Within DFT (PBE), WSiC2 [P3m1] is found to have an electronic density of states near the Fermi level (within about 0.4 eV) of 0.342 states/eV per atom. A neutral titanium vacancy (V_Ti) (site 2 of 3) in ZrTi₅N₆ (zirconium titanium nitride) [No. 12] (36-atom simulation cell) was studied in DFT (PBEsol), where its electronic density of states near the Fermi level (within about 0.4 eV) equals 0.354 states/eV per atom. Aluminum incorporated on the silicon sublattice (Al_Si) in YNi₂Si₂ (yttrium nickel silicide) [No. 139] (1-in-10 replacement) was studied in PW91, where its electronic density of states near the Fermi level (within about 0.4 eV) equals 0.613 states/eV per atom. HfZr3Nb4N8 [P-6m2] was studied in r2SCAN meta-GGA, where its electronic density of states near the Fermi level (within about 0.4 eV) equals 0.370 states/eV per atom and its mixing enthalpy with respect to P6̄m2 HfNbN₂ and P6̄m2 ZrNbN₂ equals 0.167 meV atom⁻¹. Within rev-vdW-DF2, a neutral titanium vacancy (V_Ti) in TiTaAlC (titanium tantalum aluminum carbide) [No. 186] (32-atom simulation cell) is found to have an electronic density of states near the Fermi level (within about 0.4 eV) of 0.372 states/eV per atom. Within r2SCAN meta-GGA, a neutral selenium vacancy (V_Se) (next to 2 Ta and 1 Zr) in a sheet of HfZrTaSe₆ (hafnium zirconium tantalum selenide) (27-atom simulation cell) is found to have an electronic density of states near the Fermi level (within about 0.4 eV) of 0.331 states/eV per atom. Lead incorporated on the aluminum sublattice (Pb_Al) in intermetallic CoAgAl₂ [No. 123] (1-in-16 replacement) was studied in DFT (PBEsol), where its electronic density of states near the Fermi level (within about 0.4 eV) equals 0.384 states/eV per atom, its electron spin polarization in an energy window around E_F equals -3.45 %, its total spin magnetic moment of the cell equals 4.409 μ_B and its maximum spin magnetic moment on a single atom equals 0.587 μ_B. In the lab, Fe (Im-3m) shows an ordered moment of 2.2 μB (for Fe, polarized neutron diffraction). bcc iron was studied in WC, where its electronic density of states near the Fermi level (within about 0.4 eV) equals 0.943 states/eV per atom, its electron spin polarization in an energy window around E_F equals 36.01 % and its maximum spin magnetic moment on a single atom equals 2.124 μ_B. Hafnium incorporated on the niobium sublattice (Hf_Nb) in Cr3Si-type triniobium aluminide (1-in-24 replacement) was studied in r2SCAN meta-GGA, where its electronic density of states near the Fermi level (within about 0.4 eV) equals 1.143 states/eV per atom. Within DFT (PBE), In₂MnFeO₆ (indium manganese iron oxide) [No. 187] (remark: not the ground state) is found to have an electronic density of states near the Fermi level (within about 0.4 eV) of 0.201 states/eV per atom, an electron spin polarization in an energy window around E_F of -10.23 % and a maximum spin magnetic moment on a single atom of 3.654 μ_B. Tantalum incorporated on the titanium sublattice (Ta_Ti) in Ti₂CSn MAX phase [No. 194] (6.25% Ta doping) was studied in r2SCAN meta-GGA, where its electronic density of states near the Fermi level (within about 0.4 eV) equals 0.476 states/eV per atom. Within DFT (PBE), HfTiSi₂ (hafnium titanium silicide) [No. 31] is found to have an electronic density of states near the Fermi level (within about 0.4 eV) of 0.348 states/eV per atom.